Simulation summary

r2SCAN run on (100) inverse perovskite Ti3InN surface finished: surface energy σ = 1.77 J/m^2
r2SCAN run on Ti3NiO (titanium nickel oxide) [Cmcm, orthorhombic] finished: net magnetization = 0.00 μ_B/atom